Simulation summary

infinite-layer CuSrO$_{2}$, W substitutional on Cu (WCu), 1 in 8 by r²SCAN+SOC (remark: doubtful: it includes the strain energy of another functional's geometry) => substitution energy -2.33 eV
chromium platinum arsenide (CrPt$_{5}$As) (P4/mmm, no. 123), neutral Pt monovacancy (VPt) (12-fold site), 28-atom cell by HLE17 => density of states within about 0.4 eV of the Fermi level 0.730 states/eV per atom, spin polarisation near the Fermi level 54.28 %, net spin moment of the cell 15.87 μB, largest spin moment on one atom 3.873 μB
Cu$_{3}$Sr$_{2}$S$_{3}$O$_{2}$ (Imm2, no. 44) by DFT (r2SCAN) (remark: doubtful: the cell and its end members may not have kept one structure) => energy of mixing from Sr2Cu3O5 and Sr2Cu3S5 in the Immm structure 129.8 meV/atom
calcium niobium boride (CaNbB$_{4}$) (P6/mmm, no. 191), (11$\bar{2}$0) slab, 7.7 Å film by r²SCAN+D3(BJ) => computed band gap 0.00 eV
intermetallic Sr$_{3}$Rh$_{2}$Cu (R$\bar{3}$c, no. 167), neutral Sr monovacancy (VSr), 24-atom cell, from the pure elements by MACE-MPA-0 (machine-learned potential) (remark: doubtful) => formation energy 2.45 eV
AuAl (P63/mcm) by r²SCAN+SOC => density of states within about 0.4 eV of the Fermi level 0.196 states/eV per atom
BiTe (P-3m1) by r²SCAN+D3(BJ) => lattice constant a 4.430 Å, lattice constant c 24.50 Å [measured: a = 6.47 Å (298 K)]
intermetallic Sc$_{6}$PtSn$_{2}$ (P31m, no. 157) by r²SCAN-L => density of states within about 0.4 eV of the Fermi level 1.234 states/eV per atom
BeMg$_{3}$Ge$_{4}$P$_{8}$ (C2, no. 5) by evGW@r²SCAN => computed band gap 2.03 eV
ruthenium iridium oxide (RuIrO$_{4}$) (Cmmm, no. 65) by optB88-vdW => density of states within about 0.4 eV of the Fermi level 0.491 states/eV per atom
cesium thallium chloride (Cs$_{2}$Tl$_{3}$Cl$_{5}$) (C2/m, no. 12), (010) slab, 9.1 Å film by DFT (r2SCAN) => surface energy 0.13 J/m²
platinum telluride (PtTe) (R$\bar{3}$m, no. 166) by r²SCAN+D3(BJ) => density of states within about 0.4 eV of the Fermi level 0.420 states/eV per atom
ordered TaWS$_{0.5}$Se$_{3.5}$ (P3m1, no. 156) by HSE06+D3(BJ) => density of states within about 0.4 eV of the Fermi level 0.296 states/eV per atom
intermetallic Nb$_{2}$Cu$_{3}$Al (P6$_{3}$/mmc, no. 194) by PBEsol+DMFT => largest lasting moment of a d shell in the paramagnet 0.415 μB, largest instantaneous moment of a d shell 1.805 μB
Ag$_{2}$MgGeTe$_{4}$(100) surface (I$\bar{4}$2m, no. 121), 12.7 Å film by DFT (r2SCAN) => electron affinity 5.20 eV
silver nickel gallium fluoride (AgNi$_{2}$GaF$_{8}$) (Cmmm, no. 65) by hybrid DFT (HSE06) => computed band gap 3.32 eV